Simulation summary

## As2Se3 with an amorphous structure, reaction Se-Se + H2O → Se-OH + H-Se of one molecule with one Se-Se bond, at one 2.46 Å bond picked for a low transition state, with the attacked Se bonded to 1 As and 1 Se, and the leaving Se to 1 As and 1 Se at an angle of 80° to the bond
PBE0-D3(BJ) on r2SCAN+rVV10 geometries results
remark: not checked against measurements; a learned potential made the glass
energy of the molecular precursor state relative to the gas-phase molecule plus the empty glass: -0.18 eV

## GaAs (F-43m), sulfur on the arsenic sublattice at the As core of a vacancy-type Frank partial, (111) stacking fault bounded by a 1/3⟨111⟩ partial running along ⟨110⟩, minimum-energy core found, linear defect density 1 per 16.0 Å
DFT-r2SCAN results
nearest-neighbor distance of S at the dislocation core, charge state +1: 2.34 Å
Löwdin charge on S at the dislocation core in charge state +1: -0.17 e
distance of the lowest-energy site from the dislocation core centre, charge state +1: 4.4 Å
excess Voronoi cell volume in the defect-free core at its preferred segregation site (charge state +1): -2.9 %

## SiH adsorbed on Si-terminated Mo3Si(110) precovered with 8.9 C per nm², cell cross-section 1.35 nm^2
r2SCAN+rVV10//rev-vdW-DF2 results
remark: the same calculation in rev-vdW-DF2 missed its lab check on clean surfaces; the surface itself rearranges; the layer rearranges into a higher form than its reference, and a lower one may exist; may include a further rebuilding of the surface
formation energy (reference species: SiH4(g), H2(g)): 0.11 eV

## amorphous multicomponent oxide with In, Ga and Zn cations in a mole ratio of 5:1:6, O atom (bonded to 2 In and 1 Ga; 3.44 Å from the defect) at interstitial H (charge -1; as a hydroxyl; nearest metals Zn at 2.5 Å, Zn at 2.6 Å, Ga at 2.7 Å, In at 2.7 Å and In at 2.8 Å)
DFT-r2SCAN results
remark: not checked against measurements; a learned potential made the glass; it may ionize in a larger cell; metals trap two of the electrons, and in HSE06 such forms are almost never as stable as charge +1; includes a lasting rearrangement of the glass; without the cell's charged background, about 0.2 eV higher per unit of positive charge; with the core hole its sign may differ
initial-state O 1s core-level binding energy shift relative to the O average in the defect-free film: -0.10 eV
O 1s binding energy shift in the initial-state approximation, relative to the same atom without the defect: -0.36 eV

## shorted metal-ferroelectric-metal structure of Pca2_1 ZrO2(111) with Ru(0001) as top and bottom electrodes, 6 cation planes thick, hcp Ru strained to fit the film, abrupt single-domain model, polarization counted from cubic fluorite, with 1 O removed for each outermost cation at its top interface, polarized toward the top interface
RPBE on r2SCAN+rVV10 geometries results
remark: the same calculation in HSE06 missed its lab check
electron barrier height for polarization directed away from the interface: 1.34 eV
EC − EF at the interface that the polarisation points towards: 1.06 eV
hole barrier height for polarization directed away from the interface: 2.56 eV
hole barrier height for polarization directed toward the interface: 2.84 eV

## tetragonal (P42/nmc) HfO2:Na with Na at a cation-site fraction of 6.25% and compensating V_O at an O-site fraction of 4.69%, zero pressure, one Hf30Na2O61 SQS
r2SCAN+rVV10 results
remark: the tetragonal cell is distorted, and is tetragonal only on average
mean Na charge state from Bader partitioning, positive for electron loss: 0.88 e
mean Hf charge state from Bader partitioning, positive for electron loss: 2.73 e
mean O charge state from Bader partitioning, positive for electron loss: -1.37 e

## bare RuAl(110), ordered monolayer of the thiol C6H6S (R-SH → RS* + ½ H2, R = phenyl), 3.19 molecules per nm², 2 per cell
rev-vdW-DF2 results
remark: this kind of calculation missed its lab check; r2SCAN+rVV10's magnetism here may be an artefact; such changes were mostly too negative; a ring has leant over, and binds through its carbons
work function shift ΔΦ on coating: -1.27 eV

## Dy2O3 (Ia-3), Bi-for-Dy substitution, at the 8a Wyckoff position, CN = 6 (O), d_avg = 2.28 Å, growth conditions most favourable for incorporation, Δμ(Bi) = -1.56 eV, Δμ(Dy) = -7.83 eV, zero = pure element
r2SCAN with HSE06 band edges results
remark: the guest's 4f shell is frozen; not checked against measurements
formation energy at the VBM for charge state +2: -3.22 eV
formation energy at the VBM for charge state +1: -1.44 eV
formation energy at the VBM for charge state 0: 0.25 eV
formation energy at the VBM for charge state -1: 4.99 eV
formation energy at the VBM for charge state -2: 9.71 eV
formation energy (EF = Eg/2): 0.25 eV